| formula | case | functional | remark | distance from the attacked In to the leaving O [Å] | distance from the attacked In to the molecule's attacking H [Å] | distance from the molecule's attacking H to the transferred H [Å] | distance from the leaving O to the transferred H [Å] |
|---|---|---|---|---|---|---|---|
| vitreous InGaZnO₄ | reaction In-O + H2 → In-H + H-O of one molecule with one In-O bond, at one 2.2 Å bond picked for a low transition state, with the attacked In bonded to 5 O, and the leaving O to 2 Zn and 2 In at angles of 103°, 104° and 105° to the bond, with the molecule beside it, before it reacts | r2SCAN+rVV10 | a learned potential made the glass; other bonds change too | 3.77 | 2.22 | 0.76 | 1.94 |